Simulation summary

| Formula | Symmetry | System | Method | Remark | Result |
|---|---|---|---|---|---|
| interstitial Zn in amorphous Na$_{2}$Si$_{2}$O$_{5}$ | - | charge 0, mean over cells' lowest sites | HSE06 on r²SCAN geometries | not checked against measurements; a learned potential made the glass | solution energy (against a free Zn atom) 0.38 eV |
| diniobium nitride | P-31m | Ca-for-Nb substitution, rich limits set by the pure elements or spontaneous vacancies, ignoring other compounds | r2SCAN | not checked against measurements | solution energy (Nb-rich, Ca from bulk Ca) 1.55 eV; solution energy (N-rich, Ca from bulk Ca) -0.03 eV |
| tantalum disilicide | P6$_{2}$22 | interstitial N, most stable site, N next to 2 Si and 1 Ta, N taken from NH3 with release of H2 | r²SCAN+rVV10 on rescaled r²SCAN geometries | not checked against measurements | solution energy (without zero-point energy) 2.67 eV; solution energy (with zero-point energy from r2SCAN) 2.27 eV |
| iridium oxide | P4$_{2}$/mnm | Os-for-O substitution, rich limits set by the pure elements or spontaneous vacancies, ignoring other compounds | optB86b-vdW on r²SCAN geometries | not checked against measurements | solution energy (Ir-rich, Os from bulk Os) 5.85 eV; solution energy (O-rich, Os from bulk Os) 7.27 eV |
| interstitial Rh in amorphous ZrSiO$_{4}$ | - | charge -1, Fermi level at mid-gap, mean over cells' lowest sites | PBEsol on r²SCAN geometries | not checked against measurements; a learned potential made the glass | solution energy (against bulk Rh) 3.57 eV; solution energy (against a free Rh atom) -3.11 eV |
| interstitial P in amorphous W$_{2}$C | - | relaxed from the largest voids, mean over sites | RPBE on r²SCAN geometries | not checked against measurements; a learned potential made the glass; an estimate, as the glass settled further at some sites; the glass settled further at some sites | solution energy (against bulk P) 0.20 eV |
| Ta | Im-3m | Zn on Ta's site | r2SCAN | not checked against measurements | solution energy (against bulk Zn) 0.33 eV |
| trinickel silicide | Pm-3m | Pd-for-Ni substitution, rich limits set by the pure elements or spontaneous vacancies, ignoring other compounds | r2SCAN | not checked against measurements | solution energy (Ni-rich, Pd from bulk Pd) 0.49 eV; solution energy (Si-rich, Pd from bulk Pd) -0.09 eV |